1. t-PbTiO3(001) (space group P4mm) between VN(001) electrodes in short circuit, 17 cation planes thick, ending in TiO2, rock-salt VN strained to fit the film, abrupt single-domain model: PBEsol on r²SCAN+rVV10 geometries (remark: not checked against measurements; the electrode is strained by up to 5.3%; sensitive to the k-mesh; carriers spilled into the film in r2SCAN+rVV10, so barriers and fields reflect a pinned band edge, not the interface) E_⊥ in the film (normal to the film plane, negative if opposing P) -1.6 MV/cm
2. amorphous silicon nitride with excess silicon and 13 at.% incorporated H (SiN:H, simulated as Si52N56H16), reaction Si-N + H2 → Si-H + H-N of one molecule with one Si-N bond, at one 1.75 Å bond picked as typical, with the attacked Si bonded to 4 N, and the leaving N to 3 Si at angles of 125° and 127° to the bond: PBE0-D3(BJ) on r²SCAN+rVV10 geometries (remark: not checked against measurements; the glass is a bond-switching model) energy of the molecular precursor state relative to the gas-phase molecule plus the empty glass -0.19 eV
3. trigonally bonded (sp²) a-BN, one N2 molecule, at one cell's lowest site, centred 2.74 Å from the nearest atom of the undisturbed glass, closest contact N to B 2.82 Å: rev-vdW-DF2 on r²SCAN+rVV10 geometries (remark: not checked against measurements; the glass is a bond-switching model; for the intact gas, which may also react with the glass) binding energy of the dissolved species in the host (free gas as zero, negative if bound) 0.11 eV
4. 4H-SiC, point defect Ag_{i}, net spin 1 μB at charge 0 and 0 μB at charge -1, in a metastable form at charge -1: DD-r²SCAN (remark: one charge is never the lowest (negative U)) (-/0) acceptor level above the valence band 2.76 eV, (-/0) acceptor level below the conduction band 0.74 eV
5. V_O defect in amorphous In-Ga-Zn oxide, In/Ga/Zn = 1/2/1, 171-atom sample no. 3: r²SCAN + transition-state theory (remark: a learned potential made the glass; not checked against measurements; corrected for the glass's own relaxation) log₁₀(D / cm² s⁻¹) in charge state +2 at 100 °C -21.9, log₁₀(D / cm² s⁻¹) in charge state +2 at 200 °C -17.6, log₁₀(D / cm² s⁻¹) in charge state +2 at 300 °C -14.7, log₁₀(D / cm² s⁻¹) in charge state +2 at 400 °C -12.7
6. MgO, (Va_{Mg}–Ni_{Mg}) defect complex, in the lowest form on its migration path: DFT (PBEsol) (remark: a rival form or path lies close; not checked against measurements) relaxation volume for q = -2, E_F at the VBM 2.8 Å³, relaxation volume ΔV_rel of the -2 charge state, Fermi energy at the conduction band edge -16.7 Å³
7. gadolinium-doped wurtzite GaN (33.3% of cation sites), (0001) film at +1% biaxial strain, one quasi-random Ga32Gd16N48 cell: DFT (r2SCAN) (remark: not checked against measurements) thickness-extensional coupling factor squared, k_t² 8.9 %
8. the reaction CH3Cl* → CH3* + Cl* on Si-terminated C54-TiSi2(111): harmonic transition-state theory on r²SCAN+rVV10//rev-vdW-DF2 (remark: the same calculation in rev-vdW-DF2 missed its lab check on barriers) decadic logarithm of the forward rate coefficient in s⁻¹ at 200 °C 2.2, decadic logarithm of the forward rate coefficient in s⁻¹ at 300 °C 4.1, decadic logarithm of the forward rate coefficient in s⁻¹ at 400 °C 5.4, log10 of the reverse reaction rate per site in s⁻¹ at unit coverages and 300 °C -7.7, common logarithm of the reaction probability per molecule striking the surface from the gas at 300 °C -8.4
9. clean Cu(111), reaction Hf(NEtMe)4 → Hf(NEtMe)3* + NEtMe* (Hf(NEtMe)4 = tetrakis(ethylmethylamido)hafnium) at a full inhibitor layer of butylphosphonic acid (bound by BuPO3H2 → PC4H10O3* + ½ H2; 5.4 per nm²), less one molecule per cell,, 1.48 nm² cell: r²SCAN+rVV10 (remark: not checked against measurements; a surface atom is drawn up, over an unknown barrier; from a constrained structure, not a true saddle; the inhibitors move aside, over an unknown barrier; the reference layer relaxed to a lower form) transition-state energy referenced to the reactants at infinite separation 3.42 eV, energy barrier with respect to the adsorbed state 4.05 eV, increase in TS energy caused by the inhibitor, relative to the uninhibited surface, each at its best site 4.94 eV
10. bare, unpassivated (100) TiN, O atom (bonded to Ti of the surface) of adsorbed atomic O, coverage 0.86 per nm²: r²SCAN ΔSCF on r²SCAN+rVV10 geometries (remark: not checked against measurements; a bond of the surface opens) ΔE_B(O 1s) relative to O bound to 2 H in H2O(g), with the adsorbate-free work function φ added to the Fermi-referenced E_B -8.23 eV, O 1s binding-energy shift excluding final-state relaxation, with the pre-adsorption surface work function added (reference: O bonded to 2 H in gas-phase H2O) -2.72 eV, core-hole screening part of ΔE_B(O 1s) relative to O coordinated by 2 H in H2O(g), with the adsorbate-free work function Φ added -5.51 eV
11. amorphous ternary oxide containing gallium and zinc in a mole ratio of 1 to 1, O atom (neighbours Ga at 1.82 Å (which has 4 O), Ga at 1.83 Å (3 O), Zn at 2.19 Å (4 O); 1.87 Å from the defect) at an O vacancy holding one H (charge 0; as H on metal; the missing O was bonded to 1 Ga and 2 Zn; nearest metals Zn at 1.5 Å, Zn at 2.1 Å, Ga at 2.7 Å, Ga at 3.0 Å and Ga at 3.4 Å): LAK on r²SCAN geometries (remark: not checked against measurements; a learned potential made the glass; this form is never the stable one in HSE06) ¹⁷O isotropic hfcc -42.7 MHz, smallest-magnitude ¹⁷O A-tensor principal component -30.3 MHz, intermediate-magnitude principal value of the ¹⁷O hyperfine tensor -30.4 MHz, ¹⁷O hyperfine tensor eigenvalue of greatest magnitude -67.4 MHz
12. V_O defect in amorphous In-Ga-Zn oxide, In/Ga/Zn = 5/1/6, 162-atom sample no. 3, Fermi level at the conduction band minimum, against ½O2: DFT (r2SCAN) (remark: a learned potential made the glass; not checked against measurements; the neutral vacancy may ionise in a larger cell) lowest defect formation energy over all sites, charge state 0 2.53 eV
13. single gas-phase pair of neutral Mo atoms, lowest electronic state found, the interaction energy over the bare nuclei's repulsion: scalar-relativistic r²SCAN (remark: not checked against measurements) V(r)/[Z₁Z₂e²/(4πε₀r)] at a separation of 0.7 Å 0.0237, V(r)/[Z₁Z₂e²/(4πε₀r)] at a separation of 0.8 Å 0.0162, V(r)/[Z₁Z₂e²/(4πε₀r)] at a separation of 0.9 Å 0.0107, V(r)/[Z₁Z₂e²/(4πε₀r)] at a separation of 1 Å 0.00701, V(r)/[Z₁Z₂e²/(4πε₀r)] at a separation of 1.1 Å 0.00453, V(r)/[Z₁Z₂e²/(4πε₀r)] at a separation of 1.2 Å 0.00286
14. amorphous InGaZnO4 with a low mass density of 4.75 g cm⁻³, O atom (bonded to 2 Ga and 1 Zn at 1.86 to 1.94 Å), defect-free, quenched sample 7: HSE06 on r²SCAN geometries (remark: such values missed their lab check; a learned potential made the glass) C_Q (e²qQ/h) of ¹⁷O 5.97 MHz
15. gas-phase ion-pair formation e⁻ + ZrMeF3 → ZrF3⁺ + CH3⁻ + e⁻: ωB97M-V//ωB97X-D3(BJ) (remark: not checked against measurements) thermodynamic threshold energy at 0 K 11.00 eV
16. wurtzite AlN(0001) film sandwiched between two W(110) electrodes under short-circuit boundary conditions, 8 cation planes thick, bcc W strained to fit the film, abrupt single-domain model, polarized from bottom to top, with one N moved from the film's outermost layer into the electrode at the bottom interface, one per 42 Å², neutral cell: LDA on r²SCAN+rVV10 geometries (remark: not checked against measurements) ΔE for N transfer (film → electrode) 2.99 eV